| Crystal | Symmetry | Functional | Result | measured |
|---|---|---|---|---|
| Ba2GaSbO6 | Fm-3m | G0W0 with the Wannier-Mott model (from r2SCAN) | energy of the lowest direct exciton by G0W0 and the Bethe-Salpeter equation 2.46 eV | - |
| TbPo | P-6m2 | r2SCAN | formation energy -1.22 eV/atom | - |
| NaPH2Se4 | Fdd2 | r2SCAN+rVV10 | volume 22.4 Å³/atom | - |
| TlBH4 | P4/nmm | r2SCAN | formation energy -0.08 eV/atom | - |
| Li2MgSnTe4 | I-4 | G0W0@r2SCAN (with r2SCAN's spin-orbit coupling added) | computed least direct gap by G0W0 with spin-orbit coupling 2.49 eV; computed excess of the least direct gap over the band gap by G0W0 with spin-orbit coupling 0.18 eV | - |
| SrPd2Si2 | I4/mmm | r2SCAN | width of the hyperbolic range of photon energy 0.00 eV; chroma C* 20; lightness L* 80; redness a* 2; yellowness b* 20; least plasma energy over polarisations 5.30 eV | - |
| GaPO4 | I-4 | r2SCAN, of the electrons alone, at long wavelengths | refractive index 1.537; birefringence 0.011 | GaPO4 (quartz type, P3121): refractive index = 1.603 (at 589 nm) |
| Tl3SeI | Cmcm | r2SCAN+rVV10, averaged at 300 K | mean hole mass 0.26 mₑ | - |
| BaSnF6 | R-3 | HSE06 | computed band gap 7.85 eV | - |
| CsCu4S3 | P4/mmm | r2SCAN+rVV10 | density 5.44 g/cm³; energy above competing phases 3 meV/atom; cohesive energy 3.86 eV/atom; states at Fermi level 0.49 per eV per atom | - |
| Rb2(IO3)(NO3) | Pmn21 | r2SCAN+rVV10 | volume 17.0 Å³/atom | - |
| Na2CdZnF6 | R3 | LDA, at 0 K, by one route | spontaneous polarisation 28.0 μC/cm² | - |
| BaCuInS3 | Cmcm | r2SCAN | magnetic moment 0.00 μB/atom | - |
| LaPtSi | P-6m2 | PBEsol | logarithmic mean energy of the phonons that couple 10.7 meV; London penetration depth without defects 68 nm; coherence length without defects 26 nm; spread of the superconducting gap over the Fermi surface 40 %; product of λ and the phonons' mean square energy 254 meV² | - |
| HgPb5Bi2 | I4/mmm | PBEsol, quasi-harmonic to first order | mean linear thermal expansion at 300 K by PBEsol 28.6 10⁻⁶/K; mean Grüneisen parameter at 300 K by PBEsol 2.96; thermal pressure coefficient at 300 K by PBEsol 4.18 MPa/K | - |
| Ba2CdSe3 | Pnma | r2SCAN+rVV10 | density 5.53 g/cm³; energy above competing phases 16 meV/atom; cohesive energy 4.17 eV/atom | - |